First-principles data

gaseous Ru(CO)3(thf), name: tricarbonyl(tetrahydrofuran)ruthenium; ωB97X-D3(BJ); max. bond angle C-Ru-O 171 deg
gaseous Ru(acac)(CO)2⁺, singlet, cation of: (acetylacetonato)dicarbonylruthenium; ωB97X-D3(BJ); max. bond angle C-Ru-O 171 deg; θ_O-Ru-O 93 deg
gaseous Ru(CO)3(OH2), name: aquatricarbonylruthenium; ωB97X-D3(BJ); max. bond angle C-Ru-O 173 deg
gaseous Ru(CO)3(OH2)⁺, doublet, cation of: aquatricarbonylruthenium; ωB97X-D3(BJ); max. bond angle C-Ru-O 180 deg